Calculated properties

(010) slab in vacuum with 3 cation layers cleaved from bulk θ-Al2O3 (space group C2/m), indexed on a 11.8 × 2.9 × 5.6 Å cell, bare / LDA on r²SCAN+rVV10 geometries (remark: not checked against measurements) / energy of the crystal that it was cut from relative to the bulk α (corundum, R-3c) phase: 127.8 meV per cation